First-principles data

Formula & Case & Method & Remark & Result \\
\hline
hydroxylated wurtzite ZnO(10-10), with 3.0 terminal OH, 3.0 bridging OH and 3.0 H2O per nm² & reaction O-H* + Si2Cl6 → O-Si(SiCl3)Cl2* + HCl (first ligand exchange; SiCl3 = trichlorosilyl), 1.34 nm² cell & rev-vdW-DF2//r2SCAN+rVV10 & not checked against measurements & ΔE_rxn from the separated reactants to the separated products -0.74 eV; energy of the adsorbed products relative to the separated reactants, before desorption -0.90 eV; energy cost of desorbing the gaseous product from the surface 0.16 eV \\
SiBr3N(CH3)2* dissociation into N(CH3)2* + SiBr3* on the silicon-terminated (210) surface of HfSi (b < c < a setting) & - & rev-vdW-DF2 & not checked against measurements & reaction energy E_rxn, non-interacting separate adsorbates -1.46 eV \\